| Compound | Space group | System | Theory | Remark | Result |
|---|---|---|---|---|---|
| Rb₂NaMnH₆ | P3̄m1 | - | GGA-PBEsol | - | formation energy -0.15 eV per atom |
| FeF2 | - | (001) film, about 10 Å thick | LDA | not the ground state | largest spin moment on one atom 3.650 μB |